orthorhombic Ca₃CdO₄ in Cmmm by r2SCAN+rVV10 → phonon thermal conductivity κph in the direction where it is highest, from the Boltzmann equation with r2SCAN at 300 K 12.58 W/mK
monoclinic HgZn₂S₃ in Cc by DFT-r2SCAN → phonon thermal conductivity κph in the direction where it is highest, from the Boltzmann equation with r2SCAN at 300 K 2.49 W/mK
Ti(CO3)2 in Pa-3, temperature: 300 by DFT-r2SCAN → phonon thermal conductivity κph in the direction where it is highest, from the Boltzmann equation with r2SCAN at 300 K 1.40 W/mK, Tr(κL)/3 of the isotopically pure material at 300 K (BTE, r2SCAN functional) 1.40 W/mK, four-phonon contribution to the total scattering rate of heat-carrying phonons at 300 K (BTE, r2SCAN) 32.0 %, Λ at κ_cum/κL = 0.5 (r2SCAN phonon BTE, 300 K) 3.1 nm, lattice thermal conductivity κa at 300 K from r2SCAN BTE calculations 1.40 W/mK, phonon thermal conductivity along b at 300 K from r²SCAN Boltzmann transport calculations 1.40 W/mK
tetragonal indium monoxide in I4/mmm by DFT-r2SCAN → phonon thermal conductivity κph in the direction where it is highest, from the Boltzmann equation with r2SCAN at 300 K 25.13 W/mK, r2SCAN gain in phonon thermal conductivity at 300 K with all elements monoisotopic 0.1 %
orthorhombic Al₄SiC₄ in Pnma, temperature: 300 by r2SCAN+rVV10 → phonon thermal conductivity κph in the direction where it is highest, from the Boltzmann equation with r2SCAN at 300 K 21.42 W/mK, Tr(κL)/3 of the isotopically pure material at 300 K (BTE, r2SCAN functional) 19.15 W/mK, four-phonon contribution to the total scattering rate of heat-carrying phonons at 300 K (BTE, r2SCAN) 5.0 %, Λ at κ_cum/κL = 0.5 (r2SCAN phonon BTE, 300 K) 66.8 nm, lattice thermal conductivity κa at 300 K from r2SCAN BTE calculations 18.73 W/mK, phonon thermal conductivity along b at 300 K from r²SCAN Boltzmann transport calculations 21.42 W/mK
rhombohedral Ga₃VO₇ in R3m by DFT-r2SCAN → phonon thermal conductivity κph in the direction where it is highest, from the Boltzmann equation with r2SCAN at 300 K 4.34 W/mK
tetragonal Ga₂TeS₂ in I4₁md by r2SCAN+rVV10 → phonon thermal conductivity κph in the direction where it is highest, from the Boltzmann equation with r2SCAN at 300 K 4.69 W/mK
tetragonal Al₄C₂SeS in I4̄ by DFT-r2SCAN → phonon thermal conductivity κph in the direction where it is highest, from the Boltzmann equation with r2SCAN at 300 K 34.96 W/mK, r2SCAN gain in phonon thermal conductivity at 300 K with all elements monoisotopic 7.5 %
tetragonal ordered Mg₀.₂₅Cd₀.₇₅Se in I4̄2m, temperature: 300 by r2SCAN+rVV10 → phonon thermal conductivity κph in the direction where it is highest, from the Boltzmann equation with r2SCAN at 300 K 4.46 W/mK, Tr(κL)/3 of the isotopically pure material at 300 K (BTE, r2SCAN functional) 4.46 W/mK, four-phonon contribution to the total scattering rate of heat-carrying phonons at 300 K (BTE, r2SCAN) 24.0 %, Λ at κ_cum/κL = 0.5 (r2SCAN phonon BTE, 300 K) 132.6 nm, lattice thermal conductivity κa at 300 K from r2SCAN BTE calculations 4.46 W/mK, phonon thermal conductivity along b at 300 K from r²SCAN Boltzmann transport calculations 4.46 W/mK
Ca3TeO6 in R-3 by DFT-r2SCAN → phonon thermal conductivity κph in the direction where it is highest, from the Boltzmann equation with r2SCAN at 300 K 9.14 W/mK
monoclinic La₂WN₃ in C2/c, temperature: 300 by DFT-r2SCAN (remark: without scattering by electrons; metallic, and in good metals electrons carry most of the heat; the lattice part leaves out scattering by electrons, so may be too high) → phonon thermal conductivity κph in the direction where it is highest, from the Boltzmann equation with r2SCAN at 300 K 6.52 W/mK, Tr(κL)/3 of the isotopically pure material at 300 K (BTE, r2SCAN functional) 6.08 W/mK, lattice thermal conductivity κa at 300 K from r2SCAN BTE calculations 6.39 W/mK, phonon thermal conductivity along b at 300 K from r²SCAN Boltzmann transport calculations 6.21 W/mK, lattice contribution to the c-axis thermal conductivity at 300 K from Boltzmann transport theory at the r2SCAN level 5.56 W/mK
trigonal Bi₄Al₂S₉ in P3̄c1 by r2SCAN+rVV10 → phonon thermal conductivity κph in the direction where it is highest, from the Boltzmann equation with r2SCAN at 300 K 1.43 W/mK
CsPt2S3 in R-3m by DFT-r2SCAN → phonon thermal conductivity κph in the direction where it is highest, from the Boltzmann equation with r2SCAN at 300 K 3.74 W/mK
rhombohedral Ca₂AsBr in R3̄m by r2SCAN+rVV10 → phonon thermal conductivity κph in the direction where it is highest, from the Boltzmann equation with r2SCAN at 300 K 2.32 W/mK
orthorhombic Mg₂CdTe₃ in Imm2, temperature: 300 by r2SCAN+rVV10 → phonon thermal conductivity κph in the direction where it is highest, from the Boltzmann equation with r2SCAN at 300 K 6.17 W/mK, Tr(κL)/3 of the isotopically pure material at 300 K (BTE, r2SCAN functional) 5.52 W/mK, four-phonon contribution to the total scattering rate of heat-carrying phonons at 300 K (BTE, r2SCAN) 20.0 %, Λ at κ_cum/κL = 0.5 (r2SCAN phonon BTE, 300 K) 143.1 nm, lattice thermal conductivity κa at 300 K from r2SCAN BTE calculations 6.17 W/mK, phonon thermal conductivity along b at 300 K from r²SCAN Boltzmann transport calculations 4.99 W/mK
Ca2Mn3O8 in C2/m, temperature: 300 by DFT-r2SCAN (remark: without scattering by spins) → phonon thermal conductivity κph in the direction where it is highest, from the Boltzmann equation with r2SCAN at 300 K 19.46 W/mK, Tr(κL)/3 of the isotopically pure material at 300 K (BTE, r2SCAN functional) 16.15 W/mK, lattice thermal conductivity κa at 300 K from r2SCAN BTE calculations 12.27 W/mK, phonon thermal conductivity along b at 300 K from r²SCAN Boltzmann transport calculations 16.74 W/mK, lattice contribution to the c-axis thermal conductivity at 300 K from Boltzmann transport theory at the r2SCAN level 19.34 W/mK